Computed values

formula, case, functional, remark, energy of the initial state relative to the neutral site alone and NH3 in the gas [eV], energy of the transition state relative to the neutral site alone and NH3 in the gas [eV], energy of the final state relative to the neutral site alone and NH3 in the gas [eV]
an O vacancy near the interface of amorphous SiO2 on amorphous InGaZnO4 (model 2), "5.4 Å into the amorphous SiO2 from interface 1, total charge 0, reaction: Si-Si + NH3 → Si-NH2 + H-Si", r²SCAN, one path at one site in one model; not checked against measurements, -0.49, 2.02, 0.04
O vacancy near the SiO2/Si(001) interface (model 2), "1.4 Å into the Si from interface 1, total charge 0, reaction: Si-Si + NH3 → Si-NH2 + H-Si", HSE, one path at one site in one model; the bonds that change differ from those named; may include a change elsewhere in the stack; not checked against measurements, 0.09, 1.40, 0.56